Calculated properties

rutile germanium oxide in #136, Mo-on-Ge substitution (Mo_Ge), charge 0, spin 1, about D2h symmetry, nucleus: Mo with 6 O at 1.97 to 1.99 Å, part of the defect and with the most spin by HSE06 hybrid DFT (remark: transition-metal guests' couplings missed their lab check; the orbital term is left out, and may be large) => principal ⁹⁵Mo hyperfine value (smallest in size) 47.2 MHz, principal ⁹⁵Mo hyperfine value (middle in size) 88.5 MHz, principal ⁹⁵Mo hyperfine value (largest in size) 90.9 MHz, core-polarization part of the isotropic ⁹⁵Mo hyperfine coupling 17.7 MHz